According to ωB97M-V/SMD//B3LYP-D4, the fifth transition state in the aqueous cleavage of the Si-O bond of SiF3-OSiH3 (a cluster model of SiO2) by NH2O⁻ (3 further explicit waters, etchant at 1 mol/L, associative path; at this point: Si-O breaks and H transfer) has a Si-O WBO (bond to leaving group) of 0.15, a charge of the central Si in Knizia's intrinsic atomic orbital scheme of 1.96 e and an IAO charge on the leaving O of -0.91 e.

At the RPA@PBEsol//r²SCAN+rVV10 level, the reaction O(surface) + 2 HCl(g) → 2 Cl(surface) + H2O(g) on initially bare rutile-phase SnO2(110) with O replaced by Cl (2 Cl per O) at an areal density of 1.6 O nm⁻² (lateral cell area of 1.29 nm²) (remark: not checked against measurements; sensitive to the slab's thickness) shows an average ΔE of reaction over the coverage range from zero to the present coverage of -2.13 eV.

According to ωB97M-V//ωB97X-D3(BJ), gaseous SnClI3 (name: chlorotriiodotin) has a change in cation energy upon geometry optimization from the neutral structure of -0.63 eV and an energy of the optimised anion relative to the vertically formed anion of -1.01 eV.

According to transition-state theory on optB88-vdW//r²SCAN+rVV10, the reaction Ti(NMe2)4 → Ti(NMe2)3* + NMe2* (Ti(NMe2)4 = tetrakis(dimethylamido)titanium) at a full inhibitor layer of (dimethylamino)trimethylsilane (bound by SiMe3(NMe2) → SiC5H14N* + ½ H2; 1.9 per nm²) on bare (0001) face of ruthenium (1.57 nm² slab cell, gas phase at 10 Pa) (remark: not checked against measurements; from a constrained structure, not a true saddle; the inhibitors move aside, over an unknown barrier; the product can fall back, so it assumes a further step that takes 1 s; the top may be a constrained point on the way into the layer; with estimated vibrations) has a log10 of the site-normalised net rate (s⁻¹) at 150 °C, parallel reactions not considered of -18.2, a log10 of the site-normalised net rate (s⁻¹) at 250 °C, parallel reactions not considered of -18.6 and a log10 of the site-normalised net rate (s⁻¹) at 350 °C, parallel reactions not considered of -18.9.